## the third transition state in the aqueous cleavage of the Si-N bond of Si(OSiH3)2(NH2)-NHSiH3 (a cluster model of silicon oxynitride) by HF with HCl, 3 further explicit waters, etchant at 1 mol/L, its parts already together, associative path; at this point: Si-O forms
B3LYP-D4/C-PCM results
internuclear distance of the scissile Si–N bond to the leaving group: 1.921 Å
unsigned wavenumber of the imaginary mode: 83 cm⁻¹
length of the forming Si–O bond: 2.876 Å
entering group–reaction centre–leaving group angle: 95 deg

## gas-phase formation of SiCl3NHN(CH3)2 and HCl from SiCl4 and (CH3)2NNH2 by protonolysis
ωB97X-D3(BJ) results
d(Si–N) of the new bond in the first product: 1.68 Å
Si–N Mayer bond order in the first product (new bond): 1.29
first product's Hirshfeld charge on silicon: 0.37 e
newly formed H–Cl bond distance in product 2: 1.28 Å
Mayer bond index for the H-Cl bond formed in the second product: 0.99

## transition state of the second step of aqueous silicon–nitrogen bond cleavage by OH⁻ in the silicon nitride model compound Si(NH2)2F–NHSiH3, 6 further explicit waters, etchant at 1 mol/L, associative path; at this point: H transfer
B3LYP-D4/C-PCM results
internuclear distance of the scissile Si–N bond to the leaving group: 1.921 Å
unsigned wavenumber of the imaginary mode: 1011 cm⁻¹

## fourth intermediate in the aqueous cleavage of the Si-N bond of Si(NH2)F2-NHSiH3 (a cluster model of silicon nitride) by F⁻ with NH4⁺, 3 further explicit waters, etchant at 1 mol/L, its parts already together, associative path; at this point: adduct
B3LYP-D4/C-PCM results
internuclear distance of the scissile Si–N bond to the leaving group: 1.949 Å
internuclear separation R(Si–O) of the new bond: 1.711 Å
angle of the new bond relative to the bond to the leaving group: 93 deg

## first transition state in the aqueous cleavage of the Si-N bond of Si(OSi(OH)3)(OH)2-NHSiH3 (a cluster model of nitride with silica on it) by H3PO4 with H3O⁺, 3 further explicit waters, etchant at 1 mol/L, its parts already together, associative path; at this point: Si-O forms
B3LYP-D4/C-PCM results
internuclear distance of the scissile Si–N bond to the leaving group: 1.870 Å
unsigned wavenumber of the imaginary mode: 105 cm⁻¹
length of the forming Si–O bond: 2.422 Å
entering group–reaction centre–leaving group angle: 178 deg